With a learned potential (on structures that it relaxed and DFT didn't), we obtain for hexagonal ordered W<sub>0.8</sub>Mo<sub>0.2</sub>C (space group P-6m2, no. 187) (ion: C, by: vacancy, directions: 1) an E<sub>m</sub> for C vacancy migration (ML potential) of 2.88 eV.